First-principles data

At the r²SCAN + T-matrix level, an arsenic-on-boron substitution (As(B)) in zinc-blende BN (+1 charge state with 1 unpaired e⁻) (remark: not checked against measurements; the defect's scattering is probably a little low; a charged defect's resonance can depend on the cell's size; leaves out scattering by the defect's spin or reorientation) shows a lowest resonant phonon-scattering frequency, sharp or broad, from the scattering phase shifts of 7.8 THz. At the r²SCAN + T-matrix level, a magnesium-on-indium substitution (Mg(In)) in zinc-blende InAs (charge state -1) (remark: not checked against measurements; the defect's scattering is probably a little low; a charged defect's resonance can depend on the cell's size; the change in the bonds probably reaches beyond the atoms calculated; the host's gap nearly or wholly closes in this functional) shows a lowest resonant phonon-scattering frequency, sharp or broad, from the scattering phase shifts of 2.4 THz.